Computed values

Crystal & Symmetry & System & Method & Remark & ΔE$_f$ [eV/atom] \\
\hline
In$_2$TeSe & P6$_3$mc & atomically thin sheet, 1-layer & r²SCAN+D3(BJ) & - & -0.48 \\
SnRhIrLaP & P4/nmm & - & vdW-DF2 & doubtful: it includes the strain energy of another functional's geometry & -0.66 \\
GaAl$_3$BP$_5$ & Cm & - & MACE-MPA-0 (machine-learned potential) & - & -0.41 \\
magnesium hafnium nitride (MgHf$_4$N$_5$) & I4/m & - & r²SCAN+D3(BJ)-ATM & doubtful: it includes the strain energy of another functional's geometry & -1.88 \\
Sn$_4$Ge$_6$S$_2$Te$_7$Se & Pm & - & r2SCAN & doubtful: it includes the strain energy of another functional's geometry & -0.13 \\
intermetallic Mo$_2$Mn$_3$Co & R$\bar{3}$m & - & AM05 & - & -0.11 \\
barium calcium telluride (BaCaTe$_4$) & P4/nbm & - & PBEsol & - & -1.12 \\
Ca2In2S5 & P-3m1 & sheet, 1 layer & rVV10 & - & -1.37 \\
NbWO5 & P4/nmm & - & MS0 & - & -2.38 \\
intermetallic MnFe$_5$Ni$_4$ & P4mm & - & HSE06 & doubtful: it includes the strain energy of another functional's geometry & -0.03 \\
SnGa$_3$IrScY$_2$Ge & Pm & - & PBEsol & - & -0.79 \\
silver cadmium aluminum sulfide (AgCd$_2$AlS$_4$) & Ama2 & - & HSE06 & - & -0.75 \\
SnGe$_4$S$_4$Te & R3m & - & HSE06 & doubtful: it includes the strain energy of another functional's geometry & -0.11 \\
rubidium mercury oxide (Rb$_4$Hg$_2$O) & C2/m & - & MACE-MPA-0 (machine-learned potential) & doubtful: it relaxed to a cell whose proportions differ from the given one's by over 8% & -0.56 \\
intermetallic RhCuAg$_7$ & Imm2 & - & r2SCAN & - & 0.11 \\
intermetallic Nb$_3$W$_6$Ta$_2$Mo & Immm & - & r2SCAN & - & -0.07 \\
magnesium rhodium boride (MgRh$_3$B) & Pm$\bar{3}$m & - & r2SCAN & - & -0.41 \\
MgZn2Sn5O8 & Pmm2 & - & r²SCAN+rVV10 & - & -1.48 \\
zinc mercury telluride (Zn$_5$HgTe$_6$) & P31m & - & PBEsol & - & -0.35 \\
YSc2Ir3 & P4/mmm & - & LDA & doubtful: it includes the strain energy of another functional's geometry & -0.94 \\
platinum palladium silver boride (PtPdAgB) & R3m & - & r2SCAN & - & -0.16 \\
FeNiGe & P-62m & - & SevenNet-l3i5 (machine-learned potential) & - & -0.21 \\
MgZr2Pt & P4mm & - & PET-OMAD-S (machine-learned potential) & - & -0.51 \\
intermetallic HfTa$_5$W$_6$ & Immm & - & r²SCAN+SOC & doubtful: it includes the strain energy of another functional's geometry & -0.03 \\